Simulation summary

When BiAsSeTe2 (R3m) (on the lattice of BiSbSeTe2) is calculated with optB88-vdW, the calculated bandgap is 0.18 eV.